SiO$_2$/Si$_3$N$_4$ interface, Si atom (bonded to 3 N at 1.82 to 1.93 Å; 5.5 Å from the defect's centre; 2.1 Å into the amorphous Si3N4 from the interface) at a Si dangling bond (backed by three N) with Al in place of the Si (charge -3; spin moment 1 μB; 2.1 Å into the amorphous Si3N4 from the interface) in a stack; PBEsol ΔSCF on HSE06 geometries (remark: atoms' shifts narrowly missed their lab check; one small model of the interface; the frozen core made Si's shifts 12% too large in test molecules); Si 2p core-level shift in the initial-state approximation, relative to the average for atoms inside the amorphous Si$_3$N$_4$ in the absence of the defect: -2.57 eV; Si 2p CLS, screening part (ref. mean line inside defect-free a-Si$_3$N$_4$): -0.21 eV